Calculated properties

Calculations on interstitially dissolved H at the Σ5 (310)[001] symmetric tilt GB of fcc Cu (40-site bicrystal (narrowest width 3.6 Å, GBs 12 Å apart) with one H per 0.20 nm² of GB, stretched normal to the GB plane at 0 K with the lateral cell vectors frozen) with r2SCAN yield a mean lateral stress (at the highest normal stress, tension positive) of 10.6 GPa and a shear stress on the boundary plane (at the highest normal stress) of 0.0 GPa.

Calculations on bulk NiAl in the CsCl structure, free of defects (uniaxial tension normal to (112) at 0 K, lateral lattice fixed, no shear, minimal cell (slip suppressed)) with r2SCAN yield a mean lateral stress (at the highest normal stress, tension positive) of 14.9 GPa.